formula  symmetry  system  theory  remark  result
monoclinic HfO2  P21/c  Lu on Hf's site next to interstitial Li, charge +1, spin 1/2, about C1 symmetry, nucleus: O with 3 Hf at 2.04 to 2.17 Å, 2.72 Å from the atom with the most spin  PBEsol on HSE06 geometries  -  isotropic ¹⁷O HFCC -6.67 MHz; anisotropic ¹⁷O hyperfine coupling constant b (A∥ = a + 2b) -13.6 MHz; ¹⁷O quadrupole coupling constant -1.27 MHz; integrated spin magnetization in the atom's Voronoi volume 0.087 electrons
decomposition of Co(CO)2* to Co(CO)* + CO* on AlCl-covered Al/Co-terminated CoAl(110) at 5.5 AlCl/nm²  -  0.91 nm² of surface per periodic cell  harmonic transition-state theory on optB88-vdW//rev-vdW-DF2  the same calculation in rev-vdW-DF2 missed its lab check on clean surfaces' barriers; the layer rearranges into a higher form than its reference, and a lower one may exist; no saddle, as the path falls straight to the products  decadic logarithm of the forward rate coefficient in s⁻¹ at 200 °C 12.2; decadic logarithm of the forward rate coefficient in s⁻¹ at 300 °C 12.2; decadic logarithm of the forward rate coefficient in s⁻¹ at 400 °C 12.3
Si2Cl6(ads) → SiCl2SiCl3(ads) + Cl(ads) on C54 TiSi2(111) (Si termination, C6H6 precoverage 1.7 nm⁻²)  -  1.82 nm² of surface per periodic cell  rev-vdW-DF2  this method missed its lab check on clean surfaces' barriers  E_a from the adsorbed reactant 0.32 eV; transition-state level on the energy profile, with the gas-phase reactant as zero -0.40 eV
beta-SiC  -  vacancy on the C sublattice, N↑ − N↓ equivalent to 1 μB at q = +1 and 0 μB at q = 0  DD-r²SCAN + one-dimensional multiphonon theory with HSE06 coupling  a lower electronic state was found; such values missed their lab check badly, and real capture can be far faster  σ_p(T = 300 K) for direct multiphonon capture of a hole at a defect of charge 0 2.1e-20 cm²
the aqueous equilibrium [WO4]²⁻ + C2H5NO2 ⇌ [WO3(C2H3NO2)]²⁻ + H2O  -  ligand, in any protonation state: acetohydroxamate  ωB97M-V/SMD//B3LYP-D4 with no outer waters  not checked against measurements, and ωB97M-V/SMD's mean absolute error on binding constants is 9.3 log units  log K_eq at 25 °C 1.9; ΔG° of reaction at 25 °C -11.0 kJ/mol
fluorinated (111) face of bixbyite-structured In2O3 carrying 3.4 bridging fluorine atoms per square nanometer  -  surface In atom (bonded to 5 O, and to Cl of the adsorbate; 1.6 Å below the adsorbate-free surface's top heavy atom) beside reacted HCl (split into Cl (on In) and H (on O)), adsorbate coverage of 0.56 per nm²  r²SCAN on r²SCAN+rVV10 geometries  other products may be lower  net Bader charge of the indium atom in the ground state 1.91 e; final-state Bader charge of In, including the core-hole charge 2.31 e
In-Ga-Zn oxide (amorphous, 1:4:1 metal atomic ratio)  -  O atom (bonded to 1 In and 2 Ga; 2.90 Å from the defect) at an O vacancy (charge 0; the missing O was bonded to 1 In and 2 Ga; nearest metals Ga at 1.8 Å, In at 1.8 Å, Ga at 2.6 Å, Ga at 3.3 Å and Ga at 3.3 Å)  HSE06 on r²SCAN geometries  such values missed their lab check; a learned potential made the glass  ¹⁷O C_Q 5.47 MHz
In-Ga-Zn oxide (amorphous, 1:3:6 metal atomic ratio)  -  Ga atom (bonded to 4 O; 3.97 Å from the defect) at an O vacancy with one H 2.9 Å away (charge -1; as H on metal; the missing O was bonded to 1 Ga and 2 Zn; the metals nearest to the vacant site are Ga at 1.5 Å, Zn at 1.7 Å, Zn at 1.8 Å, Zn at 2.7 Å and Ga at 3.3 Å)  r2SCAN  such values missed their lab check; a learned potential made the glass; metals trap two of the electrons, and in HSE06 such forms are almost never as stable as charge +1  ⁷¹Ga C_Q -16.8 MHz; EFG tensor asymmetry 0.69
elementary step Al(CH3CH(CH2)CH3)2(EtCp)(ads) → Al(CH3CH(CH2)CH3)2(ads) + EtCp(ads) on NiAl(100) (Al termination)  -  -  r²SCAN+rVV10//rev-vdW-DF2  the same calculation in rev-vdW-DF2 missed its lab check; a bond is so stretched that an adsorbate may be little more than its pieces; an adsorbate's ring lies on the surface, and has nearly left its metal; the path may not begin at the reactant's pose; further bonds break past the saddle  E_a from the adsorbed reactant 0.59 eV
fluorinated beta-phase Ga2O3(010) carrying 2.9 on-top F and 8.7 bridging F per nm²  -  etch step *GaF3 + *O + HF(g) + H2O(g) → *GaF3-F + *O-H + H2O(g) (HF splitting its H-F bond over GaF3 and O, with H2O as the proton's relay), computational cell spanning 1.37 nm² in the surface plane  HSE06-D3(BJ)//r²SCAN+rVV10  not checked against measurements; a barrierless path may exist; a higher saddle may lie on the way; the saddle covers only a later part of the step; the surface is metastable, as it has a lower form  activation energy from the adsorbed state 0.86 eV; TS energy relative to isolated reactants -1.57 eV; overall activation barrier including desorption (largest uphill energy difference from any state to a later one) 1.63 eV
h-BN  -  N on the B site, N↑ − N↓ equivalent to 0 μB at q = +2 and 1 μB at q = +1  HISS  this method missed its lab check  transition level ε(2+/+) measured from the VBM 0.39 eV; transition level ε(2+/+) measured down from the CBM 5.86 eV
N vacancy with added F near the Al2O3/Al0.25Ga0.75N(0001) interface  -  4.0 Å into the Al0.25Ga0.75N from its (0001) gallium-face interface with Al2O3 (interface 1)  HISS  one site in one model; not checked against measurements  ΔE_rxn for passivation at E_F = (E_C + E_V)/2 of Al0.25Ga0.75N (molecular F2 reservoir, negative = exothermic) -5.23 eV; passivation reaction energy (negative if exothermic) from HF, releasing 1/2 H2, Fermi level at mid-gap of Al0.25Ga0.75N -2.19 eV
hydroxylated wz-ZnO(0001) (5.6 μ-OH nm⁻²)  -  O atom (in CHO2; bonded to C, and to Zn of the surface; one of 2 alike) of the adsorbed product of the step OH* + HCOOH → O2CH* + H2O, adsorbate coverage of 0.92 per nm²  r²SCAN ΔSCF on r²SCAN+rVV10 geometries  not checked against measurements; the slab has an unscreened polarization field; the product may have lower forms  O 1s binding energy shift relative to O bonded to C in gas-phase HCOOH -3.27 eV; initial-state component of the O 1s binding energy shift with respect to O bound to C in gaseous HCOOH -1.14 eV; core-hole screening part of the O 1s CLS relative to O bonded to C in an isolated HCOOH molecule -2.13 eV
a free-standing (010) film of 6 cation layers cut from polar orthorhombic (Pca21) ZrO2  -  polar axis c, with 1 H2O taken up on each face per 27 Å² cell  one-shot HSE06 on r²SCAN+rVV10 orbitals and geometries  the same calculation in r2SCAN+rVV10 missed its lab check; the bare film is only metastable  mean H2O uptake energy per molecule, relative to the adsorbate-free film (negative if downhill) -1.663 eV
the gas-phase dissociative electron attachment e⁻ + Mg(OH)(Me-amd) → Mg(OH) + Me-amd⁻  -  Me-amd: N,N'-dimethylacetamidinato  CCSD(T)//ωB97X-D3(BJ)  not checked against measurements  thermochemical reaction threshold ΔE(0 K) 2.67 eV
CdTe  -  Ge replacing Te  DD-RSH-CAM  -  nearest-neighbor Ge-Cd distance (charge state -1) 2.56 angstrom; off-center distance of the Ge dopant, charge state -1 0.14 angstrom; nearest-neighbor Ge-Cd distance (charge state -2) 2.53 angstrom; off-center distance of the Ge dopant, charge state -2 0.06 angstrom